First-principles data

According to AM05, LuSc3H4O4Se4 (space group Cm) has a hole mass (harmonic mean over directions) of 0.639 m_e.

At the DFT-r2SCAN level, a vanadium-on-sulfur substitution in magnesium sulphate (space group I-4, No. 82) (1 out of 4) shows a lattice constant a of 5.349 Å, a lattice constant c of 7.874 Å, a mean distance from the doped site to its 4 nearest neighbours of 1.704 Å and a change in volume per atom of 10.54 %.

According to DFT-PBEsol, a (10-11) slab of Pt3Ag2 (space group R-3m, No. 166) (t_film = 7.2 Å) has a density of states within about 0.2 eV of the Fermi level of 1.121 states/eV per atom.

At the DFT-HSE06 level, a (0001) slab of iridium (space group P6_3/mmc, No. 194) (t_film = 15.5 Å) shows a density of states within about 0.2 eV of the Fermi level of 0.978 states/eV per atom.